Computed values

Compound  Space group  Case  Theory  Remark  Surface energy σ [J m⁻²]
(101) YScCu surface  P4/nmm  11.1 Å thick layer  DFT-HSE06  doubtful: it includes the strain energy of another functional's geometry  1.30
(100) KTlS surface  P21/m  11.1 Å thick layer  vdW-DF3-opt1  doubtful: it includes the strain energy of another functional's geometry  0.26
In3AsS3  Cm  (010) surface, 8.1 Å film  rMS-RPBEl  doubtful: it includes the strain energy of another functional's geometry  0.25
(010) Sr3Au4Al2 surface  C2/m  9.1 Å thick layer  DFT (LDA)  doubtful: it includes the strain energy of another functional's geometry  1.12
(11-20) LaYAsSb surface  R3m  6.5 Å thick layer  PET-OMat-S (machine-learned potential)  -  1.03
(110) V3PtN surface  C2/m  10.6 Å thick layer  BEEF-vdW  doubtful: it includes the strain energy of another functional's geometry  2.57
(100) Zr4TiIn3 surface  I4/mmm  6.5 Å thick layer  PET-OMAD-S (machine-learned potential)  -  1.50
(001) Zr3NbBi surface  C2/m  11.0 Å thick layer  SevenNet-0 (machine-learned potential)  -  0.56
(001) rutile-type PdF2 surface  P42/mnm  3.5 Å thick layer  DFT-r2SCAN  -  0.63
(010) Zn4SSe3 surface  Cm  7.9 Å thick layer  SevenNet-0 (machine-learned potential)  -  0.35
(010) PtPdSi2 surface  Pmc21  18.0 Å thick layer  DFT (LDA)  doubtful: it includes the strain energy of another functional's geometry  2.50
Cs2NaScH6  Fm-3m  (110) surface, 6.3 Å film  PET-MAD-S 1.6 (machine-learned potential)  -  0.38